Calculated properties

We ran r2SCAN ΔSCF on HSE06+D3(BJ) geometries on an S atom (bonded to 3 Hf at 2.48 to 3.02 Å; 0.6 Å from the defect's centre; 0.5 Å into the amorphous HfO2 from the interface) at an O vacancy (charge 0; 1.1 Å into the amorphous HfO2 from the interface) in a stack of amorphous HfO2/monolayer MoS2 stack (remark: atoms' shifts narrowly missed their lab check; one small model of the interface; includes a wider rearrangement of the stack; atoms move off their sites; includes this model's interface dipole) and found that its chemical shift of the S 2p line relative to its mean in defect-free monolayer MoS2 is -2.23 eV.
We ran ωB97M-V/SMD//B3LYP-D4 with no outer waters on Cr(C6H5O7)(OH)(H2O)2⁻ (aq) (octahedral, quartet, ligand bound by 1 alcohol O and 2 carboxyl O, protonated at carboxyl O; ligand, in any protonation state: citrate) and found that its E_HOMO is -9.320 eV, its E(LUMO) (may correspond to a diffuse state) is 0.634 eV, its gas-to-solution transfer energy (continuum solvent model) is -375.5 kJ mol⁻¹ and its electric dipole moment μ (centre-of-mass origin) is 17.02 D.
When interstitial sulfur (S_{i}) diffusion in CoSi (cobalt monosilicide) [P213] is calculated with PBEsol + harmonic transition-state theory on rescaled r2SCAN geometries and vibrations (remark: not checked against measurements; the small cell strains the interstitial, raising its energy; the small cell strains the saddle, raising its energy; most of the impurity would be trapped at vacancies, so a measured diffusivity would be lower), the common logarithm of the diffusion constant in m² s⁻¹ at 100 °C is -13.1, the common logarithm of the diffusion constant in m² s⁻¹ at 400 °C is -10.6, the common logarithm of the diffusion constant in m² s⁻¹ at 800 °C is -9.5, the diffusion activation energy Q (from the slope of the Arrhenius plot at 400 °C) is 0.41 eV and the log10 of the diffusion pre-exponential factor D0 (m²/s) at 400 °C is -7.5.
When a Ga atom (bonded to 3 N at 1.88 to 1.89 Å; 2.4 Å from the defect's centre; 1.2 Å into the GaN from the interface at the Ga face (0001) of GaN) at an O vacancy (charge +2; 1.1 Å into the amorphous Al2O3 from the interface at the Ga face (0001) of GaN) in a stack of Al2O3/GaN(0001) stack is calculated with r2SCAN ΔSCF on HSE06 geometries (remark: atoms' shifts narrowly missed their lab check; one small model of the interface; the glass has partly ordered; includes a wider rearrangement of the stack), the Ga 2p XPS chemical shift relative to the average binding energy inside defect-free GaN is 1.48 eV.
When iridium incorporated on the indium sublattice in cubic indium oxide (at the In site with 6 O neighbors (average distance 2.18 Å), spin moment 3 μB in the +3 charge state and 2 μB in the +2 charge state) is calculated with DFT (r2SCAN) (remark: one charge would lose its carrier to a band; such energies were too low in their lab check), the Eem for electron capture at q = +3 (vertical, if radiative) is 1.16 eV.
We ran ωB97X-D3(BJ) on the product complex of the gas-phase ligand exchange Cu(acac)2 + Al(C2H5)3 → Cu(C2H5)(acac) + Al(C2H5)2(acac) (doublet; acac: acetylacetonate) and found that its d(Al–O) for the bond formed by the reaction is 1.85 Å and its Al-O Mayer bond order (bond formed by the reaction) is 1.24.
We ran r2SCAN-D4/SMD//B3LYP-D4 with no outer waters on the aqueous conversion of [WO2(C2H4NO2)(OH)2]⁻ (distorted octahedral, singlet, ligand bound by 1 O on N and 1 carbonyl O, protonated at amide N) to [WO2(C2H3NO2)(OH)]⁻ (trigonal bipyramidal, singlet, ligand bound by 1 O on N and 1 carbonyl O) (balanced by liquid water; ligand, in any protonation state: acetohydroxamate) (remark: not checked against measurements) and found that its standard-state Gibbs free energy change (25 °C) is 12.3 kJ mol⁻¹.
When SiC [P63mc] (wurtzite structure, in shear on (0001) along [2-1-10], other stresses relaxed) is calculated with HSE06 on r2SCAN geometries (remark: the same calculation in r2SCAN missed its lab check), the estimated ideal shear strength (ISS) at the peak strain from r2SCAN is 35.1 GPa.
We ran PBE0-D3(BJ) on r2SCAN+rVV10 geometries on the reaction Si-O + CH3OH → Si-OCH3 + H-O of one molecule with one Si-O bond in amorphous Si2N2O network (for one representative 1.64 Å Si–O bond, attacked Si coordinated by 1 O and 3 N, leaving O by 2 Si, Si–O–Si angle 114°) (remark: the same calculation in r2SCAN+rVV10 missed its lab check on reaction energies; a learned potential made the glass; other bonds change too; the attacked bond doesn't fully break) and found that its ΔE_rxn (vs. free molecule + empty glass, negative = favourable) is 2.40 eV.
We ran RPBE at r2SCAN's lattice on a complex of beryllium incorporated on the gallium sublattice and hafnium incorporated on the gallium sublattice in monoclinic gallium oxide (defect charge 0, Ga_6c and Ga_4c sites, C1 point symmetry) and found that its mean separation of the defect's beryllium atom from 2 neighbouring oxygen atoms is 1.648 Å.
When a free-standing (011) film of 8 cation layers cut from monoclinic (P21/c) HfO2 (with 3 × (O added as a peroxide) on each face per 37 Å² cell) is calculated with r2SCAN+rVV10 (remark: not checked against measurements), the cation layer 1–2 spacing (surface layer = 1, avg. of both sides) is 1.429 Å, the cation layer 2–3 spacing (surface layer = 1, avg. of both sides) is 2.147 Å, the cation layer 3–4 spacing (surface layer = 1, avg. of both sides) is 1.526 Å and the cation layer 4–5 spacing (surface layer = 1, avg. of both sides) is 2.139 Å.
We ran rev-vdW-DF2 on an ordered monolayer of the phosphonic acid C11H23O3P (R-PO(OH)2 → RPO3H* + ½ H2, R = undec-10-enyl) on bare TiN(100) (3.74 molecules per nm², 1 per cell) and found that its tail gauche bond count is 0 per cell, its average number of bonds to the surface is 2 per molecule and its average O(molecule)–Ti(surface) bond distance is 2.08 Å.
When a gallium vacancy near the interface of SiO2 with the two polar faces of GaN (3.3 Å deep in GaN from interface 1, the Ga-polar (0001) face of GaN in contact with SiO2, 4-fold N coordinated) is calculated with hybrid DFT (HSE06) (remark: one site in one model; a metastable level; a broken-symmetry spin state; this method missed its lab check), the Fermi level position above the GaN VBM where the stable charge state changes between +1 and 0 is 0.52 eV, the (+1/0) charge transition level below the CBM of GaN is 2.69 eV, the E(+1/0) − EV, with EV of amorphous SiO2 is 1.55 eV and the EC − Et (+1/0, a-SiO2) is 5.92 eV.
We ran PBE0-D3(BJ)//ωB97X-D3(BJ) on the gas-phase dissociative ionization e⁻ + Mg(EtCp)(NH2) → Mg(EtCp)⁺ + NH2 + 2 e⁻ (remark: not checked against measurements) and found that its thermodynamic energy threshold E_thr at 0 K is 9.84 eV.
We ran binary-encounter-Bethe (BEB) theory on G0W0 levels//ωB97X-D3(BJ) on gaseous SiBrI (name: bromoiodosilylene) (remark: this method missed its lab check) and found that its peak value of the total electron ionisation cross-section Q_ion is 13.7 Å².
When a zirconium vacancy in zircon-type ZrSiO4 (net magnetization 2 μB (q = +2), 1 μB (q = +1)) is calculated with hybrid DFT (HSE06) (remark: such values missed their lab check), the ΔE_rel at q = +2, initial geometry q = +1 is 1.07 eV, the dimensionless Huang–Rhys coupling constant S for the defect relaxing in charge state +2 from its charge +1 geometry is 24, the effective vibrational quantum ħΩ at charge +2 along the generalized coordinate Q between charge states +2 and +1 is 37 meV, the ΔE_rel at q = +1, initial geometry q = +2 is 1.23 eV, the dimensionless Huang–Rhys coupling constant S for the defect relaxing in charge state +1 from its charge +2 geometry is 25 and the effective vibrational quantum ħΩ at charge +1 along the generalized coordinate Q between charge states +2 and +1 is 43 meV.
We ran transition-state theory with Eckart tunneling on ωB97M-V//ωB97X-D3(BJ) on the gas-phase abstraction TaH3Cp2 + NH2 → TaH2Cp2 + NH3 (remark: not checked against measurements; overstated, as the saddle lies below the reactants; strong spin-orbit coupling is left out) and found that its log₁₀ of the second-order rate constant (cm³ molecule⁻¹ s⁻¹) in the infinite-pressure limit at 100 °C is -11.6, its log₁₀ of the second-order rate constant (cm³ molecule⁻¹ s⁻¹) in the infinite-pressure limit at 200 °C is -11.8, its log₁₀ of the second-order rate constant (cm³ molecule⁻¹ s⁻¹) in the infinite-pressure limit at 300 °C is -11.9 and its log₁₀ of the second-order rate constant (cm³ molecule⁻¹ s⁻¹) in the infinite-pressure limit at 400 °C is -12.0.
We ran rev-vdW-DF2//r2SCAN+rVV10 on the reaction Hf* + 4 F* + 4 H2(g) → Hf vacancy + HfH4(g) + 4 HF(g) at a top Hf atom (originally bonded to 6 F; already out on the surface, 6.3 Å from its lattice site) on fluorinated monoclinic HfO2(-111), with 18.3 F per nm² (in a rebuilt form of the surface, 1.31 nm² cell) (remark: r2SCAN+rVV10 missed its lab check on which materials etch; the last uptake includes an O atom's return to its site; the surface has many rebuilt forms, and lower ones may exist; the surface is metastable, as it has a lower form) and found that its energy of the overall reaction per atom removed is 11.43 eV.
When an adlayer of CH3 on aluminum-terminated ZrAl3(110) with the D0₂₃ structure (A = 1.47 nm²) is calculated with RPBE//rev-vdW-DF2 (remark: not checked against measurements; the surface itself rearranges; at best metastable in rev-vdW-DF2), the mean adsorption energy per adsorbate at 10.9 per nm² (negative values mean binding) is -1.19 eV.
When the reaction CH3CH2OH* → CH3CH2O* + H* on Ru(0001) precovered with 1.3 cod per nm² (1.59 nm² cell, cod: 1,5-cyclooctadiene) is calculated with rev-vdW-DF2 (remark: not checked against measurements), the reaction energy relative to isolated adsorbed species, without coadsorbate interactions is -0.71 eV.
We ran rev-vdW-DF2//r2SCAN+rVV10 on the etch step (*O)ZrF3 + HF(g) → *OH + ZrF4(g) (HF breaking the last Zr-O back bond; once the site has reacted with 2 HF; Zr in place of the reacting Si atom; the site also has a dative bond to *OH) on α-cristobalite SiO2(101) slab terminated by 4.9 single Si–OH groups per nm² of surface (in-plane cell area of 1.63 nm²) (remark: not checked against measurements) and found that its ΔE_ads prior to reaction (< 0 when bound) is -0.55 eV, its overall reaction energy (isolated reactants to isolated products) is 0.69 eV, its reaction energy E_rxn (separated reactants to separated products, best of the sites sampled) is 0.58 eV, its adsorbed product complex energy with respect to the isolated reactants is -0.73 eV and its desorption energy of the gas-phase product is 1.42 eV.
We ran DFT (r2SCAN) on an O atom (bonded to 1 In and 3 Zn; 3.02 Å from the defect) at two interstitial H from a split H2 (charge 0; as one H on metal and a hydroxyl; the metals nearest to either H are Zn at 1.7 Å, Zn at 1.8 Å, In at 2.7 Å, Zn at 2.7 Å and Zn at 2.7 Å) in amorphous oxide with a metal composition of In:Ga:Zn = 5:1:6 (remark: such values missed their lab check; a learned potential made the glass) and found that its ¹⁷O quadrupolar coupling constant C_Q is 1.37 MHz and its asymmetry ηQ of the quadrupole coupling tensor is 0.61.
We ran G₀W₀@r2SCAN + r2SCAN relaxation energies on sulfur incorporated on the oxygen sublattice in magnesium aluminate spinel [Fd-3m] (remark: the host's gap may be too narrow; not converged with the cell's size; not checked against measurements) and found that its (+1/+2) defect level above the top of the valence band is 2.19 eV and its (0/+1) defect level above the top of the valence band is 2.10 eV.
When a complex of zinc incorporated on the aluminum sublattice and a nitrogen vacancy in AlN (aluminum nitride) (charge -2, atom: Al with 3 N at 1.90 to 1.94 Å and 1 Zn at 2.62 Å, 1.9 Å from the defect) is calculated with PBEsol ΔSCF on r2SCAN geometries (remark: such values missed their lab check, which had only other elements), the Al 2p core-electron binding energy shift (ΔCEBE) relative to the pristine lattice is -1.62 eV.
We ran rev-vdW-DF2 on a three-layer MoS2/MoS2/WS2 van der Waals heterostructure in the AbA CaC AcA configuration (listed from the bottom up) (stacking sequence read from the bottom up, capital letters denote anions, lattice-matched by strain) (remark: not checked against measurements; this method probably binds layers somewhat too strongly) and found that its interlayer binding energy Eb per interface is 22.71 meV/Å².
When isolated calcium adatom on an unsupported 2H-WS2 monolayer is calculated with r2SCAN+rVV10 (remark: depends on the cell's size; not checked against measurements), the neutral-state formation energy with face-centred cubic calcium as the reference phase is 0.89 eV.
We ran PBEsol on HSE06 geometries on a complex of beryllium incorporated on the boron sublattice and carbon incorporated on the nitrogen sublattice in hexagonal boron nitride (at the measured lattice, charge +1, spin 1/2, about Cs symmetry, nucleus: B with 3 N at 1.44 to 1.46 Å, 1.46 Å from the atom with the most spin, mean of 2 alike, the lower in isotropic coupling's size of 2 such) and found that its isotropic component of the boron-11 hyperfine interaction is -7.94 MHz, its dipolar hyperfine coupling T of ¹¹B (A∥ = a_iso + 2T) is 1.79 MHz, its ¹¹B quadrupolar coupling constant CQ is 3.44 MHz and its atomic spin population (Voronoi partitioning) is 0.004 electrons.
When an O vacancy with added F near the Al2O3/Ga-terminated GaAs(001) interface (0.1 Å into the amorphous Al2O3 from interface 1, the upper cation-terminated (001) face of GaAs against Al2O3) is calculated with DFT (r2SCAN) (remark: one site in one model; includes a wider rearrangement of the stack; a lower structure may be missing; not checked against measurements), the binding energy with respect to free atomic fluorine (positive if favorable) for a Fermi level at the GaAs valence band edge is 4.24 eV, the F removal energy referenced to the free atom at EF = (Ec + Ev)/2 of GaAs (positive if bound) is 4.66 eV and the energy gain on capture of a neutral F atom from vacuum (Fermi level at the GaAs conduction-band minimum, positive if exothermic) is 5.09 eV.
When the reaction N(surface) + 3/2 F2(g) → 3 F(surface) + 1/2 N2(g) on cubic TaN(100), bare before modification, with each of 7.8 N per nm² replaced by 3 F (cell area 0.77 nm²) is calculated with RPBE//r2SCAN+rVV10 (remark: not checked against measurements; a rebuilt layer, which a real surface needn't reach; r2SCAN+rVV10's magnetism here may be an artefact; the slab may be too thin; the starting surface has a lower form), the avg. reaction energy, zero to current coverage is -10.78 eV.
We ran DFT (r2SCAN) on Os migration by the vacancy mechanism in NbC [Fm-3m] (on C's site, paired with a vacancy of C) and found that its QTAIM (Bader) net atomic charge of Os at the saddle point is -1.06 e, its local magnetic moment on Os in the transition state is 0 Bohr magnetons, its defect relaxation volume in the saddle-point configuration is 19.2 Å³, its minimum Os-C distance at the transition state is 2.02 Å and its minimum Os-Nb distance at the transition state is 2.42 Å.
When the reaction O-H* + Sn(iPr)(NMe2)3 → O-Sn(iPr)(NMe2)2* + HNMe2 (first ligand exchange) on hydroxylated rutile SnO2(110) with terminal OH at 4.7 nm⁻² and bridging OH at 4.7 nm⁻² (surface supercell of 1.29 nm²) is calculated with RPBE//r2SCAN+rVV10 (remark: not checked against measurements; sensitive to the slab's thickness), the adsorption energy of the reactant before it reacts (negative values mean binding) is 0.58 eV and the E_rxn at the most stable site found (separated products vs. separated reactants) is -0.11 eV.
When the gas-phase dissociative electron attachment e⁻ + Ti(CH2tBu)Cl3 → Ti(CH2tBu)Cl2 + Cl⁻ is calculated with B2GP-PLYP-D3(BJ)//ωB97X-D3(BJ) (remark: not checked against measurements), the thermodynamic energy threshold E_thr at 0 K is 0.88 eV.